{"compound": "trigonal rubidium tungsten chloride (RbW₃Cl₉)", "space_group": "No. 147", "method": "r2SCAN+U", "4p-projected electron count per Rb site in the occupied bands": 6.0, "normalized first moment of the occupied Rb 4p projected density of states about the VBM [eV]": -9.64, "5d-projected electron count per W site in the occupied bands": 4.5, "normalized first moment of the occupied W 5d projected density of states about the VBM [eV]": -2.87, "3p-projected electron count per Cl site in the occupied bands": 5.4, "normalized first moment of the occupied Cl 3p projected density of states about the VBM [eV]": -2.95}
{"compound": "orthorhombic cesium sodium titanium selenide (CsNaTiSe₃)", "space_group": "No. 63", "method": "r2SCAN+rVV10", "5p-projected electron count per Cs site in the occupied bands": 6.0, "normalized first moment of the occupied Cs 5p projected density of states about the VBM [eV]": -7.93, "3d-projected electron count per Ti site in the occupied bands": 2.6, "normalized first moment of the occupied Ti 3d projected density of states about the VBM [eV]": -2.03, "4p-projected electron count per Se site in the occupied bands": 4.9, "normalized first moment of the occupied Se 4p projected density of states about the VBM [eV]": -1.75}
{"compound": "VW14Mo", "space_group": "Cmmm", "method": "r2SCAN", "3d-projected electron count per V site in the occupied bands": 3.8, "vanadium 3d band centre (filled states only, Fermi level at zero) [eV]": -1.99, "5d-projected electron count per W site in the occupied bands": 4.9, "tungsten 5d band centre (filled states only, Fermi level at zero) [eV]": -3.14, "4d-projected electron count per Mo site in the occupied bands": 5.2, "molybdenum 4d band centre (filled states only, Fermi level at zero) [eV]": -3.08}
{"compound": "monoclinic K₂AgP₄O₁₂", "space_group": "No. 9", "method": "r2SCAN", "3p-projected electron count per K site in the occupied bands": 6.0, "normalized first moment of the occupied K 3p projected density of states about the VBM [eV]": -11.26, "4d-projected electron count per Ag site in the occupied bands": 9.4, "normalized first moment of the occupied Ag 4d projected density of states about the VBM [eV]": -2.50, "3p-projected electron count per P site in the occupied bands": 1.1, "normalized first moment of the occupied P 3p projected density of states about the VBM [eV]": -6.22}
{"compound": "orthorhombic yttrium silver germanide (Y₂Ag₂Ge₃)", "space_group": "No. 63", "method": "r2SCAN", "4p-projected electron count per Ge site in the occupied bands": 3.1, "germanium 4p band centre (filled states only, Fermi level at zero) [eV]": -3.52}
{"compound": "cubic rubidium thallium fluoride (RbTl₄F₁₂)", "space_group": "No. 229", "method": "r2SCAN", "4p-projected electron count per Rb site in the occupied bands": 6.0, "rubidium 4p band centre (filled states only, Fermi level at zero) [eV]": -9.71, "6s-projected electron count per Tl site in the occupied bands": 0.8, "thallium 6s band centre (filled states only, Fermi level at zero) [eV]": -6.37, "6p-projected electron count per Tl site in the occupied bands": 0.5, "thallium 6p band centre (filled states only, Fermi level at zero) [eV]": -5.31}
{"compound": "tetragonal intermetallic LiEu₂", "space_group": "No. 139", "method": "r2SCAN", "5d-projected electron count per Eu site in the occupied bands": 1.5, "europium 5d band centre (filled states only, Fermi level at zero) [eV]": -0.86, "4f-projected electron count per Eu site in the occupied bands": 6.9, "europium 4f band centre (filled states only, Fermi level at zero) [eV]": -0.46}
{"compound": "SrIrPdGa2", "space_group": "I-4m2", "method": "r2SCAN", "4p-projected electron count per Ga site in the occupied bands": 2.3, "gallium 4p band centre (filled states only, Fermi level at zero) [eV]": -2.92}
{"compound": "monoclinic C₁₈H₁₂", "space_group": "No. 14", "method": "r2SCAN+rVV10", "2p-projected electron count per C site in the occupied bands": 3.1, "normalized first moment of the occupied C 2p projected density of states about the VBM [eV]": -5.38, "1s-projected electron count per H site in the occupied bands": 0.7, "normalized first moment of the occupied H 1s projected density of states about the VBM [eV]": -6.26}
{"compound": "monoclinic bismuth sulfide (Bi₃S₄)", "space_group": "No. 12", "method": "r2SCAN+rVV10", "6s-projected electron count per Bi site in the occupied bands": 2.0, "bismuth 6s band centre (filled states only, Fermi level at zero) [eV]": -11.46, "6p-projected electron count per Bi site in the occupied bands": 2.3, "3p-projected electron count per S site in the occupied bands": 4.6, "sulfur 3p band centre (filled states only, Fermi level at zero) [eV]": -3.90}
{"compound": "cubic calcium thorium telluride (Ca₆ThTe₈)", "space_group": "No. 225", "method": "r2SCAN+rVV10", "6d-projected electron count per Th site in the occupied bands": 2.4, "5f-projected electron count per Th site in the occupied bands": 0.6, "normalized first moment of the occupied Th 5f projected density of states about the VBM [eV]": -0.82, "5s-projected electron count per Te site in the occupied bands": 1.8, "normalized first moment of the occupied Te 5s projected density of states about the VBM [eV]": -9.96, "5p-projected electron count per Te site in the occupied bands": 5.1}
{"compound": "orthorhombic lead nickel uranium sulfide (Pb₂NiUS₅)", "space_group": "No. 36", "method": "r2SCAN", "5f-projected electron count per U site in the occupied bands": 2.9, "uranium 5f band centre (filled states only, Fermi level at zero) [eV]": -1.25, "3p-projected electron count per S site in the occupied bands": 4.6, "sulfur 3p band centre (filled states only, Fermi level at zero) [eV]": -3.15}
{"compound": "SrLaPd2In4", "space_group": "Amm2", "method": "r2SCAN", "5s-projected electron count per In site in the occupied bands": 1.2, "indium 5s band centre (filled states only, Fermi level at zero) [eV]": -5.75, "5p-projected electron count per In site in the occupied bands": 2.2, "indium 5p band centre (filled states only, Fermi level at zero) [eV]": -2.56}
{"compound": "monoclinic copper titanium sulfide (Cu₇Ti₁₀S₂₀)", "space_group": "No. 8", "method": "r2SCAN", "3d-projected electron count per Cu site in the occupied bands": 9.7, "copper 3d band centre (filled states only, Fermi level at zero) [eV]": -2.95, "3d-projected electron count per Ti site in the occupied bands": 2.8, "titanium 3d band centre (filled states only, Fermi level at zero) [eV]": -3.30, "3p-projected electron count per S site in the occupied bands": 4.7, "sulfur 3p band centre (filled states only, Fermi level at zero) [eV]": -4.35}
{"compound": "trigonal intermetallic Ca₃Cu₂Zn₂Bi₄", "space_group": "No. 164", "method": "r2SCAN+rVV10", "3d-projected electron count per Cu site in the occupied bands": 9.8, "copper 3d band centre (filled states only, Fermi level at zero) [eV]": -3.30, "3d-projected electron count per Zn site in the occupied bands": 10, "zinc 3d band centre (filled states only, Fermi level at zero) [eV]": -7.98, "6s-projected electron count per Bi site in the occupied bands": 1.8, "bismuth 6s band centre (filled states only, Fermi level at zero) [eV]": -11.66}
{"compound": "orthorhombic cobalt niobium telluride (CoNb₄Te₄)", "space_group": "No. 55", "method": "r2SCAN+rVV10", "5p-projected electron count per Te site in the occupied bands": 4.3, "tellurium 5p band centre (filled states only, Fermi level at zero) [eV]": -2.87}